When a niobium self-interstitial (Nb_i) in stibiocolumbite (NbSbO4) is calculated with r²SCAN with HSE06 band edges (remark: further charges may be stable), the (+5/0) defect level above the top of the valence band is 2.76 eV, the (+5/0) defect level below the bottom of the conduction band is 0.96 eV, the (0/-1) defect level above the top of the valence band is 3.06 eV and the (0/-1) defect level below the bottom of the conduction band is 0.66 eV. We ran hybrid DFT (HSE06) on a nitrogen atom occupying a tellurium lattice site (N_Te) in CuYBaTe2Se [Cmcm, orthorhombic] (remark: further charges may be stable) and found that its (0/-1) defect level above the top of the valence band is 0.11 eV and its (0/-1) defect level below the bottom of the conduction band is 1.17 eV.